Computed values

crystal  space group  method  result  experimental value
trigonal MnNbSb₂  No. 164  r2SCAN+rVV10  density 7.58 g cm⁻³; decomposition energy (negative if stable) 93 meV atom⁻¹; E_coh 4.17 eV/atom; electronic DOS g(E_F) 0.30 per eV per atom  -
rhombohedral GeAs₂Te₄  No. 166  r2SCAN+rVV10  cell volume per atom 28.0 Å³ per atom  -
orthorhombic InZn₂LiSe₄  No. 31  G0W0 with the Wannier-Mott model (from r2SCAN)  lowest direct excitonic transition energy from G₀W₀ and the Bethe–Salpeter equation 2.82 eV  -
tetragonal NiSr₂O₃Cl  No. 129  r²SCAN  density 4.92 g cm⁻³; decomposition energy (negative if stable) 8 meV atom⁻¹; E_coh 4.93 eV/atom; electronic DOS g(E_F) 0.17 per eV per atom  -
norsethite barium magnesium carbonate  No. 166  r2SCAN+rVV10  density 3.92 g cm⁻³; decomposition energy (negative if stable) 2 meV atom⁻¹; E_coh 6.03 eV/atom  BaMg(CO3)2 (norsethite, R32): density 3.74 g/cm³ (single crystal, natural)
tetragonal Mn₂LiHS₂  No. 119  r²SCAN  cell volume per atom 16.3 Å³ per atom  -
orthorhombic Ga₂NiU  No. 63  r²SCAN  density 10.52 g cm⁻³; E_coh 4.35 eV/atom; electronic DOS g(E_F) 0.74 per eV per atom  -
monoclinic FeBaTeO₆  No. 5  r2SCAN+U  E_f -1.82 eV/atom  -
wurtzstannite MnCu₂GeS₄  -  r2SCAN+rVV10  E_f -0.59 eV/atom  -
hexagonal FeLiCl₃  No. 194  GGA-PBE  E_f -1.08 eV/atom  -
BaCuThPS2  Cmcm  HSE  cell volume per atom 24.8 Å³ per atom  -
orthorhombic aluminum(III) oxide  No. 36  r2SCAN+D4  E_f -3.23 eV/atom  Al2O3 (α (corundum), R-3c): formation enthalpy -1669.8 kJ/mol (298 K)